Calculated properties

[r2SCAN meta-GGA] Y2MgSi2 (P4/mbm): G = 64 GPa, Young's modulus (Y) = 153 GPa
[r2SCAN meta-GGA] Li5Fe2N4 (I222): ΔH_f = -0.48 eV per atom
[r2SCAN meta-GGA] selenious anhydride (Ama2): net magnetization = 0.00 μB/atom
[r2SCAN meta-GGA] PbMo2O7 (Cmc21): ΔH_f = -1.87 eV per atom
[r2SCAN meta-GGA] LiGa2F7 (C222): calculated E_gap = 6.01 eV
[r2SCAN+U+rVV10] KCrCl3 (C2/c): density = 2.73 g/cc, ΔE vs. competing phases = 8 meV/atom
[r2SCAN meta-GGA] V2O2(OH)3 (Cm): ΔE vs. competing phases = 5 meV/atom
[r2SCAN+rVV10] LaPdBi (P63mc): mean atomic volume = 26.0 Å3/atom